DFT (r2SCAN) run on NaBrF2 [R-3m] finished: electron band mass = 0.83 mₑ
HSE06+D3(BJ) run on C16H16N2Te4 [P-1] finished: electron band mass = 1.17 mₑ
DFT-PBEsol run on B2InN4Sc [I-42m] finished: electron band mass = 0.64 mₑ
DFT-PBEsol run on ordered Hg0.2Mg0.8S [I-4], uniaxial strain ∥ [110]: +1.5% finished: electron band mass = 0.26 mₑ
DFT-PBEsol run on GaInN5Sc3 [Imm2] finished: electron band mass = 0.30 mₑ
r²SCAN+SOC run on InSbSe3 [P3m1] (remark: doubtful) finished: electron band mass = 0.19 mₑ
r²SCAN+rVV10+SOC run on OsO2F4 [P61], +0.5% biaxial strain in the (0001) plane (remark: doubtful) finished: electron band mass = 6.30 mₑ
DFT (r2SCAN) run on B3Ga2N5 [Cm], (010) biaxial strain, ε = -0.75% finished: electron band mass = 0.43 mₑ
rVV10 run on C14H4Br6N4 [P-1] (remark: doubtful) finished: electron band mass = 4.13 mₑ
hybrid DFT (HSE06) run on O3PdSr [P6_3/mmc] finished: electron band mass = 0.91 mₑ
hybrid DFT (HSE06) run on Ba2BiTaO6 [C2/m], -3% uniaxial strain along [010] finished: electron band mass = 0.49 mₑ
SCAN run on Mg2HfGeO6 [R3], +3.6% uniaxial strain along [0001] finished: electron band mass = 0.46 mₑ